Simulation summary

monoclinic CuAu4Sn (C2/m) was studied in DFT-PBEsol, where its ΔEf equals -0.05 eV per atom.
Within hybrid DFT (HSE06), monoclinic Mg3Zn3S2TeSe3 (Cm) is found to have a ΔEf of -1.10 eV per atom.